Computed values

Compound; Symmetry; System; Functional; Result
ZrGeSSe₃; Cmc2₁; two-dimensional (2D) nanosheet, layer number N = 1; HSE06+D3; calculated band gap 1.7 eV
AuSnBi; F4̄3m; (110) slab, film 4.8 angstroms in thickness; vdW-DF-C09; density of states within about 0.2 eV of the Fermi level 0.500 states/eV per atom